| formula | space group | system | experiment | method | computed band-gap energy [eV] |
|---|---|---|---|---|---|
| InAlN2 | Pna21 | (010) surface, 13.3 Å film | Al0.5In0.5N (alloy, wurtzite, P63mc): optical gap = 2.56 eV (film, sputtered on sapphire, degenerate n-type 10^20-10^21 cm-3, Burstein-Moss shifted) | HSE06 | 2.5 |